Computed values

formula	space group	method	result
AgZn2AlTe4	#121	r2SCAN	RMS displacement per Cartesian direction of Te atoms at 0 K 4.0 pm; RMS displacement per Cartesian direction of Te atoms at 300 K 11.0 pm
layered lithium niobite	-	r2SCAN	RMS displacement per Cartesian direction of Li atoms at 0 K 8.6 pm; RMS displacement per Cartesian direction of Li atoms at 300 K 10.9 pm; RMS displacement per Cartesian direction of O atoms at 0 K 5.0 pm; RMS displacement per Cartesian direction of O atoms at 300 K 6.3 pm; RMS displacement per Cartesian direction of Nb atoms at 0 K 2.8 pm; RMS displacement per Cartesian direction of Nb atoms at 300 K 4.5 pm
chalcopyrite zinc germanium arsenide	#122	r2SCAN	RMS displacement per Cartesian direction of Zn atoms at 0 K 4.7 pm; RMS displacement per Cartesian direction of Zn atoms at 300 K 10.6 pm; RMS displacement per Cartesian direction of Ge atoms at 0 K 4.1 pm; RMS displacement per Cartesian direction of Ge atoms at 300 K 8.7 pm; RMS displacement per Cartesian direction of As atoms at 0 K 4.1 pm; RMS displacement per Cartesian direction of As atoms at 300 K 8.8 pm
Hf3GeO8	I-42m	r2SCAN	RMS displacement per Cartesian direction of O atoms at 0 K 5.3 pm; RMS displacement per Cartesian direction of O atoms at 300 K 7.8 pm; RMS displacement per Cartesian direction of Ge atoms at 0 K 3.3 pm; RMS displacement per Cartesian direction of Ge atoms at 300 K 6.0 pm; RMS displacement per Cartesian direction of Hf atoms at 0 K 2.8 pm; RMS displacement per Cartesian direction of Hf atoms at 300 K 6.2 pm
ordered Cd0.25Zn0.75Se	#215	r2SCAN	RMS displacement per Cartesian direction of Zn atoms at 0 K 5.0 pm; RMS displacement per Cartesian direction of Zn atoms at 300 K 11.8 pm; RMS displacement per Cartesian direction of Se atoms at 0 K 4.3 pm; RMS displacement per Cartesian direction of Se atoms at 300 K 10.1 pm; RMS displacement per Cartesian direction of Cd atoms at 0 K 4.5 pm; RMS displacement per Cartesian direction of Cd atoms at 300 K 12.3 pm
Ba4Zr3TiO12	#107	r2SCAN	RMS displacement per Cartesian direction of O atoms at 0 K 6.2 pm; RMS displacement per Cartesian direction of O atoms at 300 K 9.4 pm; RMS displacement per Cartesian direction of Ti atoms at 0 K 4.2 pm; RMS displacement per Cartesian direction of Ti atoms at 300 K 7.8 pm; RMS displacement per Cartesian direction of Zr atoms at 0 K 3.2 pm; RMS displacement per Cartesian direction of Zr atoms at 300 K 5.9 pm
NaHg2O2I	#180	r2SCAN	RMS displacement per Cartesian direction of O atoms at 0 K 6.3 pm; RMS displacement per Cartesian direction of O atoms at 300 K 13.7 pm; RMS displacement per Cartesian direction of Na atoms at 0 K 7.3 pm; RMS displacement per Cartesian direction of Na atoms at 300 K 15.8 pm; RMS displacement per Cartesian direction of I atoms at 0 K 4.8 pm; RMS displacement per Cartesian direction of I atoms at 300 K 14.7 pm
wurtzite GaAs	P63mc	r2SCAN	RMS displacement per Cartesian direction of Ga atoms at 0 K 4.3 pm; RMS displacement per Cartesian direction of Ga atoms at 300 K 9.2 pm; RMS displacement per Cartesian direction of As atoms at 0 K 4.0 pm; RMS displacement per Cartesian direction of As atoms at 300 K 8.5 pm